r²SCAN predicts that grain-boundary diffusion of W in the bcc Mo Σ13 (510)[001] symmetric tilt boundary (remark: this method missed its lab check) has a segregation energy from its most stable site in bulk Mo (negative if bound) of 0.00 eV.